{"compound": "(101)-oriented α-cristobalite SiO2 with a single-silanol surface concentration of 4.9 × 10¹⁴ cm⁻²", "system": "C atom (in a molecule with no bond to the surface; bonded to 3 H and C) of intact adsorbed HNEtMe, adsorption density 0.61 nm⁻²", "method": "HSE06 ΔSCF on r2SCAN+rVV10 geometries", "remark": "not checked against measurements; at best metastable, as a reacted form is lower", "core-level C 1s binding-energy shift (relative to C bonded to 3 H and C in gaseous HNEtMe) [eV]": -0.24}